gallium mononitride (GaN), (Mn_Ga–H_i) defect complex, charge 0, spin 5/2, about C3v symmetry, nucleus: Ga with 4 N at 1.94 to 1.99 Å, 4.46 Å from the atom with the most spin
functional: HSE06
remark: the isotropic part lacks core polarization
Fermi contact term for ⁶⁹Ga: 16.5 MHz
Ga-69 dipolar hyperfine constant A_dip (A∥ = A_iso + 2A_dip): 1.23 MHz